{"formula": "ZnGaInO4", "sg": "#10", "case": "vacancy–vacancy complex (V_O–V_O), Ga and Zn ordered in rows, charge +1, spin 1/2, on the O site with 3 In and 1 Zn at a mean 2.12 Å and the O site with 3 In and 1 Zn at a mean 2.12 Å, about C2h symmetry, nucleus: O with 1 Ga at 1.94 Å and 3 In at 2.19 to 2.24 Å, 2.19 Å from the atom with the most spin, mean of 4 alike", "xc": "DFT-HSE06", "remark": "this charge is never the stable one", "¹⁷O HFC principal value Aii (lowest in magnitude) [MHz]": -18.2, "¹⁷O A-tensor eigenvalue of intermediate magnitude [MHz]": -18.2, "largest-magnitude principal value of the ¹⁷O hyperfine tensor [MHz]": -25.8, "core-polarization contribution to the ¹⁷O isotropic hyperfine coupling constant [MHz]": 1.68}
{"formula": "β-Ga2O3", "sg": "C2/m", "case": "S on O's site next to Zn on Ga's site, charge 0, spin 1/2, on the Ga site with 4 O at a mean 1.84 Å and the O site with 3 Ga at a mean 1.91 Å, about Cs symmetry, nucleus: O with 2 Ga at 1.81 to 1.87 Å and 1 Zn at 1.87 Å, 3.02 Å from the atom with the most spin, mean of 2 alike", "xc": "DFT-HSE06", "remark": "this charge is never the stable one", "¹⁷O HFC principal value Aii (lowest in magnitude) [MHz]": -2.23, "¹⁷O A-tensor eigenvalue of intermediate magnitude [MHz]": -2.36, "largest-magnitude principal value of the ¹⁷O hyperfine tensor [MHz]": -21.8, "core-polarization contribution to the ¹⁷O isotropic hyperfine coupling constant [MHz]": 5.29}
{"formula": "α-Al2O3", "sg": "#167", "case": "substitutional niobium impurity at the aluminum site, charge +1, spin 1/2, about C1 symmetry, nucleus: O with 3 Al at 1.84 to 2.01 Å and 1 Nb at 1.99 Å, 1.99 Å from the atom with the most spin", "xc": "DFT-HSE06", "¹⁷O HFC principal value Aii (lowest in magnitude) [MHz]": 5.88, "¹⁷O A-tensor eigenvalue of intermediate magnitude [MHz]": 7.15, "largest-magnitude principal value of the ¹⁷O hyperfine tensor [MHz]": -15.8, "core-polarization contribution to the ¹⁷O isotropic hyperfine coupling constant [MHz]": 3.79}
{"formula": "MgO", "sg": "Fm-3m", "case": "Al on Mg's site next to N on O's site, charge +1, spin 1/2, about C2v symmetry, nucleus: O with 6 Mg at 2.08 to 2.11 Å, 3.01 Å from the atom with the most spin, mean of 2 alike", "xc": "DFT-HSE06", "¹⁷O HFC principal value Aii (lowest in magnitude) [MHz]": 1.21, "¹⁷O A-tensor eigenvalue of intermediate magnitude [MHz]": 1.55, "largest-magnitude principal value of the ¹⁷O hyperfine tensor [MHz]": 1.62, "core-polarization contribution to the ¹⁷O isotropic hyperfine coupling constant [MHz]": -0.15}